First-principles data

According to r²SCAN+rVV10 with HSE06 band edges, tin substituting for arsenic in As$_2$Se$_2$Te (C2/m) (4i site at (0.12, 0, 0.43), under the growth conditions most favorable for the defect) has a formation energy with Fermi level at valence band top (charge -1) of 1.03 eV.

According to r²SCAN with HSE06 band edges, interstitial Ti in hexagonal BaTiO3 (P63/mmc) (in the growth that favours it most) (remark: further charges may be stable; The perfect crystal gains by a distortion that a defect or a carrier set off in another calculation, so it is probably unstable at 0 K, and these numbers are for the undistorted form) has a formation energy with Fermi level at valence band top (charge +4) of -9.04 eV and a formation energy with Fermi level at valence band top (charge +3) of -6.48 eV.

According to r²SCAN with HSE06 band edges, S on F's site in YOF (P21/c) (in the growth that favours it most) (remark: further charges may be stable) has a formation energy with Fermi level at valence band top (charge +2) of -0.34 eV.

At the r²SCAN with HSE06 band edges level, a calcium-on-germanium antisite defect in Ca$_4$GeN$_4$ (P2$_1$/c) (growth conditions most conducive to defect formation) shows a formation energy with Fermi level at valence band top (charge -1) of 4.70 eV and a formation energy with Fermi level at valence band top (charge -2) of 6.20 eV.

According to r²SCAN with HSE06 band edges, V on Ti's site in Al4TiO8 (C2/m) (in the growth that favours it most) has a formation energy with Fermi level at valence band top (charge 0) of -0.03 eV.

According to r²SCAN with HSE06 band edges, a nitrogen-on-boron antisite defect in B$_5$IMg$_8$N$_{10}$ (Imma) (8h site at (0, 0.04, 0.65), under the most favorable growth conditions for the defect) (remark: further charges may be stable) has a formation energy with Fermi level at valence band top (charge +2) of 0.07 eV.

According to r²SCAN with HSE06 band edges, a titanium-on-zirconium antisite defect in Pb$_4$ZrTi$_3$O$_{12}$ (PZT 25/75) (I4mm) (growth conditions most conducive to defect formation) (remark: further charges may be stable; Its formation energy is below zero at every Fermi level, so either the crystal takes up this defect in bulk, or a competing phase that would limit it isn't listed) has a formation energy with Fermi level at valence band top (charge 0) of -0.26 eV.

According to r²SCAN with HSE06 band edges, niobium substituting for molybdenum in layered hexagonal MgMoN$_2$ (growth conditions most conducive to defect formation) has a formation energy with Fermi level at valence band top (charge 0) of 0.00 eV and a formation energy with Fermi level at valence band top (charge -1) of 0.03 eV.

According to r²SCAN with HSE06 band edges, scandium substituting for zirconium in polar orthorhombic zirconia (growth conditions most conducive to defect formation) (remark: further charges may be stable) has a formation energy with Fermi level at valence band top (charge +1) of 0.61 eV.

According to r²SCAN with HSE06 band edges, manganese substituting for niobium in Nb$_2$O$_9$Sr$_4$ (P6$_3$/m) (growth conditions most conducive to defect formation) has a formation energy with Fermi level at valence band top (charge 0) of 1.59 eV, a formation energy with Fermi level at valence band top (charge -1) of 3.42 eV and a formation energy with Fermi level at valence band top (charge -2) of 7.90 eV.

At the r²SCAN+rVV10 with HSE06 band edges level, selenium substituting for chlorine in CdC$_4$N$_2$H$_4$Cl$_2$ (C2/m) (chemical potentials set by the host's decomposition products) shows a formation energy with Fermi level at valence band top (charge +2) of 0.74 eV and a formation energy with Fermi level at valence band top (charge +1) of 0.45 eV.

At the r²SCAN with HSE06 band edges level, Ho on Ba's site in Ba7Zr(BO3)6 (R-3) (site 3a at 0 0 0, in the growth that favours it most) (remark: further charges may be stable) shows a formation energy with Fermi level at valence band top (charge 0) of 1.02 eV.

At the r²SCAN with HSE06 band edges level, Ba on Sc's site in Ba2Sc2(B2O5)(BO3)2 (C2/c) (site 4a at 0 0 0, in the growth that favours it most) (remark: further charges may be stable) shows a formation energy with Fermi level at valence band top (charge 0) of 2.60 eV and a formation energy with Fermi level at valence band top (charge -1) of 3.78 eV.

According to r²SCAN with HSE06 band edges, Nb on W's site in orthorhombic Y2W3O12 (Pbcn) (site 8d at 0.14 0.11 0.38, in the growth that favours it most) has a formation energy with Fermi level at valence band top (charge +2) of 0.47 eV, a formation energy with Fermi level at valence band top (charge 0) of 3.34 eV and a formation energy with Fermi level at valence band top (charge -1) of 4.85 eV.

At the r²SCAN with HSE06 band edges level, silicon substituting for aluminum in K$_2$AlF$_5$·H$_2$O (Cmcm) (growth conditions most conducive to defect formation) shows a formation energy with Fermi level at valence band top (charge +1) of -2.90 eV.

At the r²SCAN with HSE06 band edges level, F on O's site in CaNb2O4 (Pbcm) (site 4d at 0.49 0.64 0.25, in the growth that favours it most) (remark: further charges may be stable) shows a formation energy with Fermi level at valence band top (charge +1) of 1.12 eV and a formation energy with Fermi level at valence band top (charge 0) of 2.25 eV.

At the r²SCAN+rVV10 with HSE06 band edges level, sulfur substituting for oxygen in C$_3$H$_{12}$NNaO$_8$P$_2$ (P$\bar{1}$) (2i site at (0.36, 0.3, 0.97), in equilibrium with the host's decomposition products) (remark: further charges may be stable) shows a formation energy with Fermi level at valence band top (charge 0) of 0.41 eV.

According to r²SCAN with HSE06 band edges, nickel substituting for hafnium in B$_6$HfO$_{18}$Sr$_7$ (R$\bar{3}$) (growth conditions most conducive to defect formation) (remark: further charges may be stable) has a formation energy with Fermi level at valence band top (charge 0) of 1.23 eV, a formation energy with Fermi level at valence band top (charge -1) of 3.09 eV, a formation energy with Fermi level at valence band top (charge -2) of 5.33 eV, a formation energy with Fermi level at valence band top (charge -3) of 10.81 eV and a formation energy with Fermi level at valence band top (charge -4) of 16.82 eV.

At the r²SCAN with HSE06 band edges level, a barium-on-bismuth antisite defect in Ba$_2$Bi$_2$O$_5$ (P2$_1$/c) (growth conditions most conducive to defect formation) (remark: further charges may be stable) shows a formation energy with Fermi level at valence band top (charge +1) of 0.68 eV and a formation energy with Fermi level at valence band top (charge -1) of 1.97 eV.

According to r²SCAN with HSE06 band edges, tungsten substituting for tantalum in O$_6$RhSr$_2$Ta (I4/m) (growth conditions most conducive to defect formation) has a formation energy with Fermi level at valence band top (charge +1) of -1.04 eV, a formation energy with Fermi level at valence band top (charge 0) of 1.29 eV and a formation energy with Fermi level at valence band top (charge -1) of 3.98 eV.

At the r²SCAN with HSE06 band edges level, germanium substituting for boron in B$_2$O$_5$Pb$_2$ (P1) (1a (0.2, 0.35, 0.01), allowed μ$_i$ giving the lowest defect ΔH$_f$) shows a formation energy with Fermi level at valence band top (charge +1) of -1.50 eV and a formation energy with Fermi level at valence band top (charge -1) of 4.66 eV.

At the r²SCAN with HSE06 band edges level, potassium substituting for barium in BaO$_2$Sr (R$\bar{3}$m) (growth conditions most conducive to defect formation) shows a formation energy with Fermi level at valence band top (charge 0) of 0.62 eV and a formation energy with Fermi level at valence band top (charge -1) of 1.31 eV.

At the r²SCAN with HSE06 band edges level, antimony substituting for tin in CdF$_6$Sn (R$\bar{3}$) (growth conditions most conducive to defect formation) shows a formation energy with Fermi level at valence band top (charge 0) of 1.06 eV.

At the r²SCAN with HSE06 band edges level, iron substituting for titanium in Ba$_4$O$_{10}$Ti$_3$ (Fmm2) (growth environment most conducive to this defect, lattice site 8c (0, 0.14, 0.49)) shows a formation energy with Fermi level at valence band top (charge +4) of -0.71 eV, a formation energy with Fermi level at valence band top (charge +3) of -1.07 eV, a formation energy with Fermi level at valence band top (charge +1) of -1.01 eV and a formation energy with Fermi level at valence band top (charge 0) of 0.45 eV.

At the r²SCAN with HSE06 band edges level, a missing oxygen atom in zircon lutetium orthovanadate (growth conditions most conducive to defect formation) (remark: further charges may be stable) shows a formation energy with Fermi level at valence band top (charge +2) of -4.39 eV.

According to r²SCAN with HSE06 band edges, nitrogen substituting for oxygen in Mg$_2$SiO$_4$ (magnesium orthosilicate) (Cmc2$_1$) (4a (0, 0.01, 0.25), allowed μ$_i$ giving the lowest defect ΔH$_f$) (remark: further charges may be stable) has a formation energy with Fermi level at valence band top (charge 0) of 1.94 eV and a formation energy with Fermi level at valence band top (charge -1) of 4.48 eV.

According to r²SCAN+rVV10 with HSE06 band edges, molybdenum substituting for tungsten in O$_8$P$_2$W (C2/m) (growth conditions most conducive to defect formation) (remark: further charges may be stable) has a formation energy with Fermi level at valence band top (charge 0) of 0.05 eV and a formation energy with Fermi level at valence band top (charge -1) of 3.11 eV.

According to r²SCAN with HSE06 band edges, carbon substituting for oxygen in xenotime terbium phosphate (growth conditions most conducive to defect formation) (remark: further charges may be stable) has a formation energy with Fermi level at valence band top (charge +3) of -0.33 eV.

At the r²SCAN+rVV10 with HSE06 band edges level, manganese substituting for magnesium in Mg$_2$SeTe (I$\bar{4}$2d) (growth conditions most conducive to defect formation) (remark: further charges may be stable) shows a formation energy with Fermi level at valence band top (charge +2) of 0.51 eV, a formation energy with Fermi level at valence band top (charge +1) of -0.05 eV and a formation energy with Fermi level at valence band top (charge 0) of 0.17 eV.

According to r²SCAN+rVV10 with HSE06 band edges, the mercury self-interstitial in Hg$_3$MgS$_4$ (P$\bar{4}$3m) (growth conditions most conducive to defect formation) (remark: further charges may be stable) has a formation energy with Fermi level at valence band top (charge +2) of -1.03 eV, a formation energy with Fermi level at valence band top (charge +1) of 0.31 eV and a formation energy with Fermi level at valence band top (charge 0) of 1.67 eV.

According to r²SCAN with HSE06 band edges, silicon substituting for nitrogen in cubic indium nitride (chemical potentials set by the host's decomposition products) (remark: further charges may be stable) has a formation energy with Fermi level at valence band top (charge +3) of 2.35 eV, a formation energy with Fermi level at valence band top (charge +2) of 2.77 eV and a formation energy with Fermi level at valence band top (charge +1) of 3.22 eV.

According to r²SCAN with HSE06 band edges, germanium substituting for boron in w-boron nitride (growth conditions most conducive to defect formation) has a formation energy with Fermi level at valence band top (charge +1) of 1.85 eV.